Calculated properties

[r2SCAN+rVV10] Br1 Cl6 Rb3 (Pbam): energy above the convex hull = 73 meV/atom, cohesive energy = 2.60 eV atom⁻¹, density ρ = 2.97 g cm⁻³
[DFT-r2SCAN] In2 Sc1 (Cmmm): plasma frequency = 4.26 eV, Fermi-surface rms average of vF = 5.88 ×10⁵ m/s, ρ0λ product = 17.5 ×10⁻¹⁶ Ω m², min. plasma freq. = 3.60 eV, highest plasma frequency ωp in any direction = 5.04 eV, ρλ product along the best axis = 12.7 ×10⁻¹⁶ Ω m²
[r2SCAN+rVV10] H29 I2 Na5 O24 (P1̄): electron band mass = 1.50 m_e
[DFT-r2SCAN] Au1 Pd1 Sn4 (P4/mmm): electronic DOS at the Fermi energy = 0.39 per eV per atom
[DFT-HSE06] Br4 Cl8 K6 Pd3 (Amm2): theoretical Eg^dir = 2.54 eV, theoretical band gap in the presence of spin-orbit coupling = 2.50 eV
[DFT-r2SCAN] MgHgSnS4 (Imma): electron band mass = 0.14 m_e
[r2SCAN+rVV10] C₁₄H₁₆N₂O₂ (P2₁): electron occupation of the 2p subshell per nitrogen atom = 3.4, centre of gravity of the occupied N 2p states with respect to the top of the valence band = -4.32 eV
[DFT-r2SCAN] Sr3Al4Si2 (C2/m): minimum aluminum–silicon bond distance d_min = 2.48 Å, minimum strontium–aluminum bond distance d_min = 3.41 Å
[DFT-r2SCAN] K1 Nb8 O14 (Pbam): avg. Bader charge (K) = 0.86 e, avg. Bader charge (Nb) = 2.07 e, avg. Bader charge (O) = -1.25 e
[r2SCAN+rVV10] C18H24N10O12Zn (P-1): energy above the convex hull = 182 meV/atom, cohesive energy = 4.76 eV atom⁻¹, density ρ = 1.83 g cm⁻³
[r2SCAN + spin-orbit coupling] Ti₂O(PO₄)₂·2H₂O (P1̄): r²SCAN energy gap with spin-orbit interaction = 3.23 eV
[DFT-HSE06] Cu₂C₄N₂H₃SCl (P1̄): theoretical band gap = 2.21 eV
[DFT-r2SCAN] Sc1 Sn2 Y1 (Pmc2₁): enthalpy of formation = -0.71 eV atom⁻¹
[r2SCAN+rVV10] V2MoTe5Se (Cm): first-order pressure coefficient of the electronic gap = -108 meV/GPa, theoretical hydrostatic deformation potential of the gap (dE_g/dlnV) = 2.82 eV, slope of ln(magnetic moment) vs. ln(volume) = 1.63, K = 26.2 GPa
[r2SCAN+rVV10] C₁₇H₁₃CuIN₃S (P1̄): avg. Bader charge (N) = -1.32 e, avg. Bader charge (H) = 0.11 e, avg. Bader charge (Cu) = 0.59 e, avg. Bader charge (C) = 0.15 e, avg. Bader charge (S) = -0.12 e, avg. Bader charge (I) = -0.61 e
[r2SCAN+rVV10] C₈H₅NO₈U (C2/c): electron occupation of the 2p subshell per nitrogen atom = 3.5, centre of gravity of the occupied N 2p states with respect to the top of the valence band = -6.63 eV, electron occupation of the 1s subshell per hydrogen atom = 0.6, centre of gravity of the occupied H 1s states with respect to the top of the valence band = -6.01 eV, electron occupation of the 6d subshell per uranium atom = 1.7, centre of gravity of the occupied U 6d states with respect to the top of the valence band = -3.58 eV